Task: estimate the r2SCAN on r2SCAN+rVV10 geometries result for a surface O atom (bonded to Ti, and to Ti of the adsorbate; accepting an H bond from O; 0.1 Å above the adsorbate-free surface's top heavy atom) beside the adsorbed product of the step O-Ti(NMe2)3* + O3 → O-Ti(NMe2)2(NMeCH2-OOOH)* (earlier: Ti(NMe2)4 binds at O-H and loses NMe2 as HNMe2) on hydroxylated anatase TiO2(001) at a terminal OH coverage of 4.7 nm⁻² (coverage 0.78 × 10¹⁴ cm⁻²) (remark: the real surface's full reconstruction is left out; the product may have lower forms).
Answer: Bader charge of O (ground state) -1.18 e and Bader charge of O (with the core hole, counting its charge) -0.74 e

Task: estimate the r2SCAN+rVV10 result for the reaction La-O-H* + SiCl4 → La-O-SiCl3* + HCl (next cycle's ligand exchange; following O-H* + LaCp3 → O-La(C5H5)2* + CpH and then O-La(C5H5)2* + H2O → O-La(C5H5)(OH)* + CpH and then O-La(C5H5)(OH)* + H2O → O-La(OH)2* + CpH; the grafted La is bonded to two O and two OH of the surface) on SiO2(101) (α-cristobalite, 4.9 single silanols/nm²) (1.63 nm² surface cell) (remark: this method missed its lab check on barriers; a lower path may exist; the starting surface has a lower form).
Answer: activation barrier (from an intermediate) 0.56 eV, transition-state energy (relative to the separated reactants) -0.91 eV, reverse barrier (from an intermediate) 0.99 eV and overall barrier (largest rise from any state to a later one, desorption included) 0.90 eV